{"compound": "Br4 Cs1 Cu2 Li1", "space_group": "I222, #23", "system": "[100] axis strained uniaxially by +0.5%", "method": "r2SCAN", "E(ε) − E(0) [meV atom⁻¹]": 0.038, "applied uniaxial stress (σ > 0 for tension) [GPa]": 0.073}